Computed values

| formula | symmetry | case | functional | remark | result |
|---|---|---|---|---|---|
| Rh8Au | I4/mmm | -1% biaxial strain in the (001) plane | DFT (PBEsol) | - | average volume per atom 13.9 Å3/atom |
| Y3ZrAs4 | Cmmm | - | PET-OMat-S (machine-learned potential) | without LO-TO splitting | maximum zone-center phonon frequency (no LO-TO splitting) 220 cm^-1 |
| HfCo8 | I4/mmm | NM calculation | r2SCAN meta-GGA | - | average DOS within approximately ±0.4 eV of the Fermi level 2.013 states/eV per atom |
| AuRh7 | Fm-3m | +2.4% axial strain in the [110] direction | HSE06 hybrid DFT | - | calculated band gap 0.00 eV |